## silicon (space group Fd-3m) substitutionally doped with manganese to 3.9×10²⁰ atoms/cm³ (0.781 atomic percent), neutral dopants in a periodic supercell, undoped r2SCAN lattice parameters, without SOC
LAK on r2SCAN geometries results
remark: not checked against measurements
conduction band velocity renormalization v/v_undoped at the nominal Fermi level for one electron per dopant (corrected for Brillouin-zone folding): 0.98
unfolded conduction-band spectral weight at the Fermi level expected for one electron per dopant: 93 %
Mn-projected weight of the conduction band at the EF expected for one electron per dopant: 7.0 %
projected weight of the undoped conduction band on the atom to be replaced, at the level one electron per dopant would reach: 0.8 %

## heavily doped ZnTe (F-43m) with 3.12% substitution of Zn by Cu ([Cu] = 5.6×10²⁰ cm⁻³), neutral dopants in a periodic supercell, lattice constants fixed at the undoped r2SCAN+rVV10 values, without SOC
r²SCAN results
remark: not checked against measurements
v_doped/v_undoped (band velocity at the Fermi surface, supercell folding corrected): 0.92
unfolded-band spectral weight at kF: 74 %
Cu contribution to the band at the Fermi level: 15 %
projection of the pristine host band onto the atom the dopant replaces, at the Fermi surface: 0.5 %

## Sc-substituted In₂O₃ (Ia-3, 1.56% of In atoms replaced, dopant density 4.8×10²⁰ cm⁻³), neutral dopant in a periodic supercell, site coordinated by 6 O, undoped r2SCAN lattice parameters, site symmetry 2, without SOC
r²SCAN results
remark: not checked against measurements; another form is close in energy, and other methods may prefer it
conduction band velocity renormalization v/v_undoped at the nominal Fermi level for one electron per dopant (corrected for Brillouin-zone folding): 0.99
unfolded conduction-band spectral weight at the Fermi level expected for one electron per dopant: 99 %
Sc-projected weight of the conduction band at the EF expected for one electron per dopant: 0.2 %
projected weight of the undoped conduction band on the atom to be replaced, at the level one electron per dopant would reach: 0.9 %

## P63mc phase of AlN incorporating 1.3×10²¹ P atoms per cm³ in place of 2.78% of its N atoms, neutral dopants in a periodic supercell, undoped r2SCAN lattice parameters, without SOC
TASK on r2SCAN geometries results
remark: not checked against measurements
conduction band velocity renormalization v/v_undoped at the nominal Fermi level for one electron per dopant (corrected for Brillouin-zone folding): 0.95
unfolded conduction-band spectral weight at the Fermi level expected for one electron per dopant: 82 %
P-projected weight of the conduction band at the EF expected for one electron per dopant: 3.3 %
projected weight of the undoped conduction band on the atom to be replaced, at the level one electron per dopant would reach: 1.0 %